HfZrBr8 [P2] by r²SCAN+rVV10 → volume 32 Å³ per atom
NiPtPb2 [P-3m1] by DFT-r2SCAN → volume 20 Å³ per atom
BeW3O7 [P63] by r²SCANh → volume 10 Å³ per atom
Co2GaGe [Fm-3m] by DFT-r2SCAN → volume 12 Å³ per atom
WRe3C2 [P3m1] by DFT-r2SCAN → volume 12 Å³ per atom
AcTaO4 [P21/c] by DFT-r2SCAN → volume 14 Å³ per atom
Mo4S7 [Pm] by r²SCAN+rVV10 → volume 19 Å³ per atom
MgIn2GeP4 [I-42m] by DFT-HSE06 → volume 24 Å³ per atom
InMo(BO3)2 [R-3] by r²SCAN+U → volume 10 Å³ per atom
Ti6CrFe14AlSi6 [R-3] by DFT-r2SCAN → volume 11 Å³ per atom
Na2HgSiS4 [I-4] by r²SCAN+rVV10 → volume 24 Å³ per atom
AgCuHgGeTe4 [I-4] by r²SCAN+rVV10 → volume 30 Å³ per atom